Calculated properties

r²SCAN run on CsKYTaO₅ (P4/n) finished: net moment = 0.00 μB/atom
r²SCAN run on NaLi₈NSe₃ (Pm3̄m) finished: net moment = 0.00 μB/atom
r²SCAN run on LiY₄RhSi₄ (P2₁/m) finished: net moment = 0.06 μB/atom
GGA-PBE run on Ba2SrAs2 (P-3m1) finished: net moment = 0.00 μB/atom
r²SCAN run on Rb₂CrO₄ (C2/m) finished: net moment = 0.00 μB/atom
r²SCAN run on Y₂FeC₂ (Pnma) finished: net moment = 0.12 μB/atom
GGA-PBE run on NaLi₃GeO₄ (Ama2) finished: net moment = 0.00 μB/atom
r²SCAN run on NaCa₂Pd₃As₃ (P6̄m2) finished: net moment = 0.00 μB/atom
r2SCAN+rVV10 run on LiCrVTe₃ (R3c) finished: net moment = 1.00 μB/atom
r²SCAN run on KAgCuSe2 (I-4m2) finished: net moment = 0.00 μB/atom
HSE run on SrMgSbH (P3m1) finished: net moment = 0.00 μB/atom
r2SCAN+D4 run on Sb₂(NH₃)NH₃Cl₁₀ (P1) finished: net moment = 0.00 μB/atom
r2SCAN+U+rVV10 run on K3NaFeCl6 (R-3c) (remark: the magnetic order is undecided) finished: net moment = 0.00 μB/atom
r2SCAN+D4 run on YMoN₂I₂ (P2₁/m) (remark: the magnetic order is undecided) finished: net moment = 0.00 μB/atom
r²SCAN run on LaCuGa₃ (I4mm) finished: net moment = 0.00 μB/atom
r²SCAN run on FrNiO (Cmcm) finished: net moment = 0.00 μB/atom
r²SCAN run on Li4Co5O10 (R-3m) (remark: the magnetic order is undecided) finished: net moment = 0.00 μB/atom
r2SCAN+rVV10 run on GeO₂ (Pnnm) finished: net moment = 0.00 μB/atom
GGA-PBE run on CaCO₃ (P2₁3) finished: net moment = 0.00 μB/atom
r²SCAN run on TiTc₂Ga (Fm3̄m) finished: net moment = 0.00 μB/atom
r²SCAN run on LuCu₃S₃ (R3̄) finished: net moment = 0.00 μB/atom
r²SCAN run on Sc4Rh7Si6 (I4/mmm) finished: net moment = 0.00 μB/atom
r2SCAN+rVV10 run on LaSbN₂ (P2₁2₁2₁) finished: net moment = 0.00 μB/atom
r2SCAN0 run on LiYF₄ (Cmcm) finished: net moment = 0.00 μB/atom
GGA-PBE run on BaSiF6 (R-3m) finished: net moment = 0.00 μB/atom
r2SCAN+U run on Ba₂CoMnO₆ (C2/m) finished: net moment = 0.40 μB/atom
r2SCAN+U run on SrCr₂O₄ (Fd3̄m) finished: net moment = 0.86 μB/atom
r²SCAN run on Ta₄W₅Sn (R3̄m) finished: net moment = 0.00 μB/atom
r²SCAN run on SrReN₃ (R3m) finished: net moment = 0.00 μB/atom
r²SCAN run on LiY3Mn3Ge2 (P-62m) finished: net moment = 0.00 μB/atom
r2SCAN+rVV10 run on K2PtF6 (P-3m1) finished: net moment = 0.00 μB/atom
r²SCAN run on La2MnCo3Si4 (C222) finished: net moment = 0.07 μB/atom